Ca₂CrMoO₈ (I-4m2) by r2SCAN meta-GGA (remark: doubtful) => density 3.425 g/cm³, mean distance to the nearest neighbour 1.823 Å, lattice constant a 7.318 Å, lattice constant c 6.447 Å, mean distance from Cr to its 4 nearest neighbours 1.656 Å, mean distance from Mo to its 4 nearest neighbours 1.767 Å